{"compound": "ZrK₂S₃", "space_group": "Cmc2₁, No. 36", "method": "PBEsol's harmonic phonons, and in part a learned potential's expansion of a structure that it relaxed and DFT didn't", "bandgap shift ΔE_g due to zero-point motion [meV]": -185, "E_g(300 K) − E_g(static) [meV]": -304, "temperature derivative of the energy gap around 300 K [meV/K]": -0.624}